Simulation summary

Calculations on F in an interstitial position (F_{i}) in trigonal Ni2Al3 (No. 164) with RPBE (remark: not checked against measurements) yield an E_f − E_f,min for F sites, Ni-rich limit bounded by zero native defect formation energy of 0.57 eV, an E_f − E_f,min for F sites, Al-rich limit bounded by zero native defect formation energy of 1.46 eV and a formation energy relative to the most stable F site, at the midpoint of the chemical potential range of 1.02 eV.

Calculations on the gas-phase reaction Zr(NiPr2)4 → Zr(NHiPr)(NiPr2)3 + propene with transition-state theory on ωB97M-V//PBE0-D3(BJ) (remark: not checked against measurements) yield a log10 of the high-pressure-limit rate constant in s⁻¹ at 200 °C of -17.2, a log10 of the high-pressure-limit rate constant in s⁻¹ at 300 °C of -11.9 and a log10 of the high-pressure-limit rate constant in s⁻¹ at 400 °C of -8.1.

Calculations on the reaction Mo(NtBu)2(NMe2)2 → Mo(NtBu)2(NMe2)* + NMe2* (Mo(NtBu)2(NMe2)2 = bis(tert-butylimido)bis(dimethylamido)molybdenum) at a full inhibitor layer of aniline (bound by aniline → C6H6N* + ½ H2; 2.0 per nm²), less one molecule per cell, on bare W(110) (1.48 nm² cell, gas at 10 Pa) with transition-state theory on rev-vdW-DF2//r2SCAN+rVV10 (remark: not checked against measurements; with estimated vibrations) yield an Arrhenius activation energy referenced to the adsorbed state at 250 °C of 0.49 eV, a log10(k/s⁻¹) from the adsorbed state at 250 °C of 8.4, a log10 of the back-reaction rate constant in s⁻¹ at 250 °C of 2.9 and a log10 of the reactive sticking probability at 250 °C of 0.0.

Calculations on the gas-phase reaction CH2NH → HCN + H2 with rev-vdW-DF2//PBE0-D3(BJ) (remark: not checked against measurements) yield an enthalpy change for the reaction at 298 K of 49.6 kJ mol⁻¹.

Calculations on O-deficient, Y-doped monoclinic ZrO2 (P21/c), 12.5% of cation sites holding Y and 3.12% of O sites empty for charge neutrality (epitaxially strained to the (111) plane of the polar phase at +2% biaxial strain, in its own lowest-energy orientation, single Zr28Y4O62 SQS) with r2SCAN+rVV10 yield a ⟨Z*⟩ of Y of 3.98 e, a ⟨Z*⟩ of Zr of 5.24 e and a ⟨Z*⟩ of O of -2.62 e.

Calculations on B on Si's site next to a vacancy of Si in zinc-blende SiGe (F-43m) (an ordered alloy, in its lowest form at each charge) with DFT-r2SCAN (remark: the spin is unsure; not checked against measurements) yield a charge-state -1 relaxation volume, Fermi level pinned to the valence band edge of -25.0 Å³, a charge-state -1 relaxation volume, Fermi level pinned to the conduction band edge of -22.2 Å³, a biaxial strain coefficient of the defect formation energy ((001) plane, tensile positive), lowest value over all orientations, charge state -1, Fermi energy at the valence-band edge of 152 meV/%, a biaxial strain coefficient of the defect formation energy ((001) plane, tensile positive), highest value over all orientations, charge state -1, Fermi energy at the valence-band edge of 181 meV/%, a rate of change of the formation energy with uniaxial-stress tensile strain along [110], q = -1, Fermi energy at the valence band edge, lowest value over orientations of 73 meV/% and a maximum strain derivative of the defect formation energy over orientations, uniaxial tension along [110], charge state -1, Fermi level at the VBM of 94 meV/%.

With RPBE//rev-vdW-DF2, we obtain for the elementary step cyclo[C(CC)CCH(O)CCHCH]* → cyclo[CCCH(O)CCHCH]* + C2* over Mo(111) (remark: the saddle has no imaginary mode on a rigid slab; the barrier may be too low, as DFT didn't follow the whole path) a forward activation barrier from the adsorbed reactant of 0.96 eV.

Calculations on the Cd + Os system (two neutral atoms in free space) (head-on approach along the lowest potential curve found, at the stated c.m. energy) with scalar-relativistic MP2 (remark: not checked against measurements) yield a r_min(E = 300 eV) of 0.982 angstrom.

With detailed balance with unit sticking on optB88-vdW//rev-vdW-DF2, we obtain for CH2CCHCCH on the Al/Co-terminated (110) surface of CoAl (remark: the same calculation in rev-vdW-DF2 missed its lab check on binding energies) a common logarithm of the desorption rate coefficient k_des in s⁻¹ at 200 °C of -24.1, a common logarithm of the desorption rate coefficient k_des in s⁻¹ at 300 °C of -16.4 and a common logarithm of the desorption rate coefficient k_des in s⁻¹ at 400 °C of -11.1.

Calculations on gaseous WHCl⁺ (quartet, cation of: chlorohydridotungsten) with ωB97X-D3(BJ) yield a distance between W and H of 1.679 angstrom, a distance between W and Cl of 2.149 angstrom and a Cl-W-H bond angle of 111 degrees.

Calculations on layered hexagonal (held flat) AlN with B on 16.7% of the cation sites, with the dopants filling whole columns along c (stress-free, Al40B8N48 cell) with r2SCAN+rVV10 (remark: not checked against measurements) yield an a lattice parameter of 3.142 angstrom and a c of 4.292 angstrom.

With HSE06//r2SCAN+rVV10, we obtain for an adsorbed Mn monomer on the clean (0001) surface of beta-Si3N4 (remark: the same calculation in r2SCAN+rVV10 missed its lab check on barriers; the program warned about an electronic state; the surface is metastable, as it has a lower form) an activation energy for adatom hopping along the easiest direction of 1.540 eV.

With ωB97M-V//ωB97X-D3(BJ), we obtain for the gas-phase dissociation AlHEt2⁺ → AlHEt⁺ + C2H5 (remark: not checked against measurements) a dissociation energy D_0 of 1.20 eV.

Calculations on a substitutional Si impurity at the Al site (SiAl) in monoclinic ordered Ga0.125Al0.875N (No. 8) (at the 4b lattice site of an ordered alloy, with 4 nitrogen neighbours averaging 1.89 Å from the site, atoms exchanged with the pure elemental phases) with rev-vdW-DF2 with HSE06 band edges (remark: not checked against measurements) yield a defect formation energy at mid-gap of 0.56 eV and a favored charge state for the Fermi level at the gap center of 1 e.

Calculations on the dissociation of an isolated BOCl2 molecule into BOCl and Cl⁻ upon capture of a free electron with r2SCAN-D4//ωB97X-D3(BJ) (remark: not checked against measurements) yield an Eth (thermochemical, 0 K) of -2.20 eV.

Calculations on a polycrystalline NiAl (CsCl prototype) BEOL interconnect line with a 0.5 nm non-conducting liner (aspect ratio 2, 295 K, diffuse walls, grain length = line width) with LAK + a Boltzmann-Landauer line model (remark: not checked against measurements; some of the line model's inputs missed their lab checks; the grain boundaries' resistance may not be converged; the grain boundaries' resistance may depend on the cell) yield a line resistance (8 nm trench width) of 2380 Ω/μm, a line resistance (10 nm trench width) of 1230 Ω/μm, a line resistance (15 nm trench width) of 389 Ω/μm, a line resistance (20 nm trench width) of 179 Ω/μm and a line resistance (50 nm trench width) of 18.1 Ω/μm.

With PBEsol on r2SCAN geometries, we obtain for Mo on Al's site in TiAlN2 (I41/amd) (an ordered alloy) (remark: not checked against measurements) a dissolution energy of Mo with elemental bulk Mo and Al as reference states of 0.88 eV.

With optB88-vdW//r2SCAN+rVV10, we obtain for HfCl4 adsorbed on a full inhibitor layer of butanethiol (bound by BuSH → C4H9S* + ½ H2; 5.4 per nm²), less one molecule per cell, on bare Pt(111) (1.67 nm² cell) (remark: not checked against measurements) a non-dissociative adsorption energy (negative if bound) of -0.55 eV.

Calculations on interstitial O in amorphous In-Zn oxide (In:Zn = 1:3) (at a site where it rests at charge 0 as a peroxide ion, with O bonded to Zn at 2.12 Å, In at 2.16 Å, and O bonded to Zn at 1.99 Å, Zn at 2.04 Å, Zn at 2.13 Å) with DD-PBE0 (remark: a learned potential made the glass; not checked against measurements, and a related check on crystals missed; a single hole may be bound too weakly; one site in one model) yield a correlation energy U of -0.52 eV.

With r2SCAN+rVV10, we obtain for m-ZrO2 (P21/c) (lattice-matched to the polar phase's (001) plane under -3% biaxial strain, in its own preferred orientation by energy) (remark: not checked against measurements) a pseudocubic short-axis length of 4.909 angstrom, a median of the three pseudocubic lattice parameters of 5.113 angstrom and a longest pseudocubic axis of 5.405 angstrom.

With r2SCAN+rVV10 on rescaled rev-vdW-DF2 geometries, we obtain for Al substituted for one Mo atom 4.6 Å beneath the Mo/Si-terminated tetragonal MoSi2(110) surface (remark: the same calculation in rev-vdW-DF2 missed its lab check on pure metals) an Al-for-Mo substitution energy vs. solid aluminum and molybdenum of 3.51 eV.

With r2SCAN with semicore states, we obtain for the 16 Ga atoms in amorphous 4:2:3 indium-gallium-zinc oxide (quenched structure 6, no defects) (remark: such values missed their lab check; a learned potential made the glass) a ⁷¹Ga C_Q magnitude averaged over all sites of 17.3 MHz, a mean gallium-71 quadrupolar coupling magnitude C_Q for the 10 atoms with 4 oxygen nearest neighbours of 18.8 MHz and a mean gallium-71 quadrupolar coupling magnitude C_Q for the 6 atoms with 5 oxygen nearest neighbours of 14.6 MHz.

With RPBE, we obtain for a substitutional Rh impurity at the Ta site (RhTa) in θ-TaN (remark: not checked against measurements) an algebraically smallest eigenvalue of Pij, the elastic dipole tensor (positive if the crystal expands) of -0.5 eV, a middle principal value of the elastic dipole tensor Pij (positive = expands the crystal) of 2.3 eV and a P1 (elastic dipole principal values ordered P1 ≥ P2 ≥ P3, positive for dilatation of the crystal) of 2.3 eV.

With scalar-relativistic r2SCAN, we obtain for an isolated pair of neutral Ar and Lu atoms (lowest electronic state found, spin-unrestricted) a ⟨S²⟩ value at R = 1.3 Å of 0.76, a ⟨S²⟩ value at R = 1.4 Å of 0.76, a ⟨S²⟩ value at R = 1.5 Å of 0.76, a ⟨S²⟩ value at R = 1.6 Å of 0.77, a ⟨S²⟩ value at R = 1.8 Å of 0.79 and a ⟨S²⟩ value at R = 2 Å of 0.81.

With harmonic transition-state theory on RPBE//rev-vdW-DF2, we obtain for the reaction Ni(CH2CHCH2)(Cp)* + H* → Ni(Cp)* + CH3CHCH2* on Si-terminated NiSi2(111) (remark: only an estimate, as no saddle converged) a log10 k_fwd (s⁻¹ per site, unit coverages) at 200 °C of -0.6, a log10 k_fwd (s⁻¹ per site, unit coverages) at 300 °C of 1.9, a log10 k_fwd (s⁻¹ per site, unit coverages) at 400 °C of 3.7 and a log10 of the backward rate constant in site⁻¹ s⁻¹ at 300 °C and unit coverages of -8.5.

With r2SCAN+rVV10, we obtain for HfCl4 on a GaAs(110) slab terminated by one OH per top Ga atom and one H per top As atom (not dissociated, surface concentration 0.74E14 cm-2) (remark: the surface is metastable, as it has a lower form; at best metastable, as a reacted form is lower in r2SCAN+rVV10) a length of the shortest adsorbate-to-surface Hf-O bond of 2.22 angstrom and a maximum change in Hf–Cl bond length upon adsorption of 0.187 angstrom.

Calculations on an intermediate in the gas-phase ligand metathesis AlH(CH3)2 + Zn(C2H5)2 → Al(C2H5)(CH3)2 + ZnH(C2H5) (2S+1 = 1, both reactant-side and product-side bonds present) with ωB97X-D3(BJ) yield an Al-H bond length (bond that breaks during the reaction) of 1.80 angstrom, an Al-H Mayer bond order (bond broken by the reaction) of 0.31, a Zn-C bond length (bond that breaks during the reaction) of 2.26 angstrom, a Zn-C Mayer bond order (bond broken by the reaction) of 0.38, an Al–C distance (bond formed in the reaction) of 2.09 angstrom and a MBO(Al–C) for the bond formed during the reaction of 0.67.

With scalar-relativistic r2SCAN, we obtain for the V + Sb system (two neutral atoms in free space) (zero of energy at infinitely separated atoms, lowest electronic state obtained) (remark: not checked against measurements; r2SCAN's free V atom has a configuration that isn't the lowest in CCSD(T)) a V(r = 1.6 Å) of 12.62 eV, a V(r = 1.8 Å) of 4.354 eV, a V(r = 2 Å) of 0.217 eV, a V(r = 2.2 Å) of -1.484 eV and a V(r = 2.4 Å) of -2.050 eV.

With rev-vdW-DF2, we obtain for a single P-for-W substitution 3.1 Å under the terminating Si plane of tetragonal WSi2(112) (remark: this method missed its lab check on pure metals; metastable, as a structure with a displaced host atom lies lower) a ΔE for host + PH3(g) → host with P in place of one W + 3/2 H2(g) + W(s) of 2.94 eV and a solute segregation energy (zero at the corresponding site 5.1 Å deep, negative where this site is more stable) of -0.61 eV.

With PBEsol on r2SCAN geometries, we obtain for an additional copper atom in the amorphous GeO2 matrix (charge state 0, averaged over the lowest-energy site in each cell) (remark: not checked against measurements; a learned potential made the glass) an incorporation energy with respect to bulk Cu of 1.79 eV and a solution energy (atomic Cu reference) of -2.28 eV.

Calculations on an O atom (bonded to 2 In and 1 Ga; 2.73 Å from the defect) at an O vacancy holding one H (charge -1; as H on metal; the missing O was bonded to 2 In and 2 Ga; nearest metals Ga at 2.0 Å, In at 2.2 Å, In at 2.4 Å, Ga at 2.5 Å and Ga at 3.3 Å) in indium gallium oxide (amorphous, 3 In per 1 Ga) with LAK on r2SCAN geometries (remark: such values missed their lab check; a learned potential made the glass; it may ionize in a larger cell; metals trap two of the electrons, and in HSE06 such forms are almost never as stable as charge +1; includes a lasting rearrangement of the glass) yield an oxygen-17 quadrupolar coupling C_Q of 4.43 MHz.

With r2SCAN + defect scattering theory, we obtain for a substitutional chlorine impurity at the aluminum site in Al8Mo3 (C2/m) (Al(4i), nearest neighbor Al at 2.68 Å, β = 101°) (remark: not checked against measurements; only the initial slope, as a whole at.% may add far less; may not be converged with the cell's size) a Δρ0,avg/c in the dilute limit of 13900 μΩ cm per at.%, a Δρ0,a/c in the dilute limit of 10300 μΩ cm per at.%, a b-axis residual resistivity per atomic percent in the dilute limit of 18200 μΩ cm per at.% and a c-axis residual resistivity per atomic percent in the dilute limit of 13000 μΩ cm per at.%.